Relaxed structures from a DFT study of the reaction Si2H6(g) → SiH3* + SiH3* (dissociative adsorption) at the two atoms of one dimer (bare As and bare As) on clean InAs(001)-β2(2×4)

They can include metastable forms and reference structures, such as a clean host or a free molecule. Learned potentials proposed many of the starting structures, and made any amorphous part.

A slab (As56H30In44Si2), relaxed in r2SCAN+rVV10 with the first 56 atoms held:
132
Lattice="17.2042 0 0 0 17.2042 0 0 0 27.5" pbc="T T F"
H 0.987 0 6
H 3.314 0 6
H 7.615 0 6
H 9.589 0 6
H 11.916 0 6
H 16.217 0 6
H 3.314 4.301 6
H 5.288 4.301 6
H 7.615 4.301 6
H 11.916 4.301 6
H 13.89 4.301 6
H 16.217 4.301 6
H 0.987 8.602 6
H 3.314 8.602 6
H 7.615 8.602 6
H 9.589 8.602 6
H 11.916 8.602 6
H 16.217 8.602 6
H 3.314 12.903 6
H 5.288 12.903 6
H 7.615 12.903 6
H 11.916 12.903 6
H 13.89 12.903 6
H 16.217 12.903 6
As 2.15 0 6.994
As 6.452 0 6.994
As 10.753 0 6.994
As 15.054 0 6.994
As 2.15 4.301 6.994
As 6.452 4.301 6.994
As 10.753 4.301 6.994
As 15.054 4.301 6.994
As 2.15 8.602 6.994
As 6.452 8.602 6.994
As 10.753 8.602 6.994
As 15.054 8.602 6.994
As 2.15 12.903 6.994
As 6.452 12.903 6.994
As 10.753 12.903 6.994
As 15.054 12.903 6.994
In 2.15 2.15 8.514
In 6.452 2.15 8.514
In 10.753 2.15 8.514
In 15.054 2.15 8.514
In 2.15 6.452 8.514
In 6.452 6.452 8.514
In 10.753 6.452 8.514
In 15.054 6.452 8.514
In 2.15 10.753 8.514
In 6.452 10.753 8.514
In 10.753 10.753 8.514
In 15.054 10.753 8.514
In 2.15 15.054 8.514
In 6.452 15.054 8.514
In 10.753 15.054 8.514
In 15.054 15.054 8.514
As 12.895 2.107 9.97
As 4.325 2.176 10.026
As 0.049 2.252 9.964
As 8.621 2.251 10.021
As 8.621 6.349 10.023
As 4.326 6.423 10.028
As 12.895 10.712 9.971
As 4.325 10.782 10.026
As 0.049 10.857 9.964
As 8.621 10.857 10.021
As 8.621 14.95 10.023
As 4.326 15.025 10.028
As 12.97 6.445 10.137
As 17.192 6.414 10.127
As 12.97 15.046 10.138
As 17.192 15.016 10.128
In 8.696 -0.002 11.364
In 8.696 8.603 11.361
In 4.383 -0.002 11.465
In 16.981 0.123 11.473
In 4.383 8.603 11.462
In 16.978 8.726 11.47
In 13.325 0.074 11.562
In 13.164 4.179 11.597
In 4.433 4.299 11.63
In 13.326 8.677 11.56
In 13.163 12.782 11.601
In 4.437 12.903 11.634
In 17.135 4.228 11.696
In 8.674 4.298 11.702
In 17.137 12.832 11.699
In 8.67 12.902 11.706
As 2.095 0.003 12.843
As 2.093 8.61 12.837
As 10.945 8.602 12.802
As 10.944 17.199 12.807
As 6.566 8.603 12.853
As 6.566 17.195 12.855
As 2.25 4.298 13.199
As 10.883 4.291 13.212
As 2.254 12.905 13.206
As 10.879 12.897 13.221
As 15.176 0.914 13.259
As 15.12 3.415 13.25
As 6.534 4.297 13.32
As 15.176 9.515 13.259
As 15.12 12.016 13.252
As 6.533 12.899 13.328
In 2.893 1.989 14.329
In 10.199 1.983 14.321
In 2.89 6.614 14.312
In 10.197 6.607 14.308
In 2.894 10.593 14.328
In 10.196 10.586 14.322
In 2.901 15.218 14.329
In 10.188 15.212 14.323
In 6.551 6.687 14.649
In 6.554 1.906 14.653
In 6.552 10.507 14.662
In 6.552 15.289 14.665
As 4.461 1.254 16.245
As 4.454 7.343 16.236
As 8.647 7.337 16.246
As 4.453 9.824 16.242
As 8.65 9.817 16.249
As 8.646 1.25 16.252
As 4.46 15.976 16.25
As 8.643 15.973 16.259
H 7.719 12.824 16.905
H 5.325 12.813 17.008
Si 6.56 12.835 17.843
H 6.587 14.119 18.591
H 6.533 9.722 18.712
Si 6.636 11.051 19.359
H 7.914 11.129 20.112
H 5.51 11.21 20.316

A slab (As56H30In44Si2), relaxed in r2SCAN+rVV10 with the first 56 atoms held:
132
Lattice="17.2042 0 0 0 17.2042 0 0 0 27.5" pbc="T T F"
H 0.987 0 6
H 3.314 0 6
H 7.615 0 6
H 9.589 0 6
H 11.916 0 6
H 16.217 0 6
H 3.314 4.301 6
H 5.288 4.301 6
H 7.615 4.301 6
H 11.916 4.301 6
H 13.89 4.301 6
H 16.217 4.301 6
H 0.987 8.602 6
H 3.314 8.602 6
H 7.615 8.602 6
H 9.589 8.602 6
H 11.916 8.602 6
H 16.217 8.602 6
H 3.314 12.903 6
H 5.288 12.903 6
H 7.615 12.903 6
H 11.916 12.903 6
H 13.89 12.903 6
H 16.217 12.903 6
As 2.15 0 6.994
As 6.452 0 6.994
As 10.753 0 6.994
As 15.054 0 6.994
As 2.15 4.301 6.994
As 6.452 4.301 6.994
As 10.753 4.301 6.994
As 15.054 4.301 6.994
As 2.15 8.602 6.994
As 6.452 8.602 6.994
As 10.753 8.602 6.994
As 15.054 8.602 6.994
As 2.15 12.903 6.994
As 6.452 12.903 6.994
As 10.753 12.903 6.994
As 15.054 12.903 6.994
In 2.15 2.15 8.514
In 6.452 2.15 8.514
In 10.753 2.15 8.514
In 15.054 2.15 8.514
In 2.15 6.452 8.514
In 6.452 6.452 8.514
In 10.753 6.452 8.514
In 15.054 6.452 8.514
In 2.15 10.753 8.514
In 6.452 10.753 8.514
In 10.753 10.753 8.514
In 15.054 10.753 8.514
In 2.15 15.054 8.514
In 6.452 15.054 8.514
In 10.753 15.054 8.514
In 15.054 15.054 8.514
As 12.895 2.107 9.971
As 4.325 2.177 10.027
As 0.049 2.251 9.964
As 8.621 2.253 10.021
As 8.621 6.349 10.023
As 4.326 6.424 10.029
As 12.896 10.711 9.971
As 4.325 10.78 10.025
As 0.049 10.855 9.964
As 8.621 10.856 10.019
As 4.326 15.026 10.028
As 8.622 14.952 10.023
As 12.97 6.446 10.137
As 17.192 6.414 10.128
As 12.97 15.046 10.138
As 17.193 15.016 10.128
In 8.695 0 11.364
In 8.697 8.603 11.361
In 4.381 0 11.466
In 16.978 0.122 11.473
In 4.382 8.604 11.464
In 16.978 8.725 11.471
In 13.325 0.073 11.563
In 13.166 4.18 11.596
In 4.433 4.299 11.63
In 13.326 8.678 11.562
In 13.166 12.781 11.6
In 4.437 12.902 11.63
In 17.136 4.228 11.697
In 8.676 4.299 11.702
In 17.136 12.831 11.698
In 8.676 12.902 11.701
As 2.093 0.005 12.844
As 2.092 8.609 12.839
As 10.945 8.603 12.803
As 10.943 17.199 12.807
As 6.567 8.61 12.853
As 6.565 17.193 12.856
As 2.252 4.3 13.202
As 10.885 4.293 13.213
As 2.255 12.903 13.203
As 10.882 12.897 13.218
As 15.175 0.912 13.261
As 15.119 3.414 13.252
As 6.533 4.297 13.319
As 15.177 9.514 13.261
As 15.121 12.015 13.255
As 6.539 12.901 13.319
In 2.894 1.99 14.332
In 10.198 1.985 14.321
In 2.895 6.617 14.319
In 10.195 6.61 14.31
In 2.896 10.592 14.326
In 10.197 10.589 14.322
In 2.902 15.216 14.323
In 10.189 15.21 14.321
In 6.548 6.69 14.644
In 6.553 1.905 14.651
In 6.558 10.515 14.664
In 6.555 15.285 14.665
As 4.463 1.244 16.245
As 8.641 7.343 16.244
As 4.459 7.358 16.24
As 4.459 9.84 16.242
As 4.461 15.966 16.247
As 8.644 1.249 16.25
As 8.656 9.824 16.253
As 8.647 15.971 16.259
H 5.939 12.797 16.755
H 8.271 12.818 17.33
Si 6.895 12.828 17.901
H 6.693 14.113 18.62
H 6.603 9.719 18.732
Si 6.536 11.048 19.382
H 5.202 11.215 20.013
H 7.574 11.121 20.443

A slab (As56H30In44Si2), relaxed in r2SCAN+rVV10 with the first 56 atoms held:
132
Lattice="17.2042 0 0 0 17.2042 0 0 0 27.5" pbc="T T F"
H 0.987 0 6
H 3.314 0 6
H 7.615 0 6
H 9.589 0 6
H 11.916 0 6
H 16.217 0 6
H 3.314 4.301 6
H 5.288 4.301 6
H 7.615 4.301 6
H 11.916 4.301 6
H 13.89 4.301 6
H 16.217 4.301 6
H 0.987 8.602 6
H 3.314 8.602 6
H 7.615 8.602 6
H 9.589 8.602 6
H 11.916 8.602 6
H 16.217 8.602 6
H 3.314 12.903 6
H 5.288 12.903 6
H 7.615 12.903 6
H 11.916 12.903 6
H 13.89 12.903 6
H 16.217 12.903 6
As 2.15 0 6.994
As 6.452 0 6.994
As 10.753 0 6.994
As 15.054 0 6.994
As 2.15 4.301 6.994
As 6.452 4.301 6.994
As 10.753 4.301 6.994
As 15.054 4.301 6.994
As 2.15 8.602 6.994
As 6.452 8.602 6.994
As 10.753 8.602 6.994
As 15.054 8.602 6.994
As 2.15 12.903 6.994
As 6.452 12.903 6.994
As 10.753 12.903 6.994
As 15.054 12.903 6.994
In 2.15 2.15 8.514
In 6.452 2.15 8.514
In 10.753 2.15 8.514
In 15.054 2.15 8.514
In 2.15 6.452 8.514
In 6.452 6.452 8.514
In 10.753 6.452 8.514
In 15.054 6.452 8.514
In 2.15 10.753 8.514
In 6.452 10.753 8.514
In 10.753 10.753 8.514
In 15.054 10.753 8.514
In 2.15 15.054 8.514
In 6.452 15.054 8.514
In 10.753 15.054 8.514
In 15.054 15.054 8.514
As 12.895 2.108 9.97
As 4.325 2.179 10.026
As 0.049 2.254 9.964
As 8.621 2.254 10.021
As 8.621 6.348 10.024
As 4.326 6.422 10.029
As 12.896 10.712 9.97
As 4.325 10.781 10.026
As 0.048 10.857 9.963
As 8.62 10.855 10.021
As 8.621 14.949 10.024
As 4.326 15.023 10.029
As 12.97 6.444 10.137
As 17.192 6.414 10.128
As 12.97 15.047 10.138
As 17.192 15.016 10.128
In 8.698 0 11.361
In 8.693 8.602 11.362
In 4.382 0 11.461
In 16.979 0.124 11.471
In 4.383 8.602 11.461
In 16.979 8.726 11.469
In 13.326 0.075 11.561
In 13.163 4.178 11.598
In 4.434 4.299 11.635
In 13.327 8.677 11.558
In 13.164 12.782 11.598
In 4.434 12.901 11.635
In 17.137 4.229 11.698
In 8.672 4.299 11.706
In 17.137 12.831 11.698
In 8.672 12.9 11.706
As 2.094 0.008 12.839
As 6.566 0 12.85
As 10.944 -0.001 12.805
As 2.093 8.61 12.835
As 10.946 8.602 12.798
As 6.564 8.6 12.854
As 2.252 4.298 13.205
As 10.881 4.288 13.218
As 2.252 12.9 13.206
As 10.882 12.893 13.218
As 15.176 0.913 13.259
As 15.12 3.415 13.251
As 6.534 4.298 13.328
As 15.176 9.514 13.258
As 15.12 12.016 13.251
As 6.534 12.898 13.328
In 2.895 1.987 14.335
In 10.194 1.979 14.329
In 2.893 6.618 14.315
In 10.201 6.609 14.305
In 2.894 10.588 14.332
In 10.202 10.583 14.322
In 2.894 15.219 14.317
In 10.193 15.211 14.313
In 6.553 1.904 14.658
In 6.548 6.691 14.659
In 6.548 10.504 14.662
In 6.551 15.294 14.652
As 4.462 1.238 16.249
As 4.45 7.353 16.243
As 8.652 7.35 16.238
As 8.648 9.836 16.247
As 4.457 15.96 16.239
As 8.644 15.953 16.25
As 8.643 1.231 16.257
As 4.455 9.839 16.251
H 6.487 8.647 18.386
H 10.21 8.575 19.07
H 7.166 6.632 19.532
Si 7.085 8.111 19.637
Si 9.193 9.039 20.046
H 9.12 10.521 19.997
H 6.179 8.454 20.764
H 9.637 8.638 21.408
